First-principles data

orthorhombic MoPO4 in Cmcm, manganese incorporated on the molybdenum sublattice, 1 of 8 replaced | r2SCAN meta-GGA (remark: not the ground state) | lattice constant a 5.263 Å | lattice constant b 8.044 Å | lattice constant c 6.649 Å | mean distance from the doped site to its 6 nearest neighbours 2.176 Å | change in volume per atom -0.336 %
monoclinic La5Ta2O12 in C2/m | MACE-MPA-0 (machine-learned potential) | volume 15.8 Å³/atom
monoclinic NbVSe4 in C2/m | HSE12s | net moment 0.33 μB/atom
rhombohedral CoI3 in R-3 | HSE12s+SOC | theoretical band gap 1.41 eV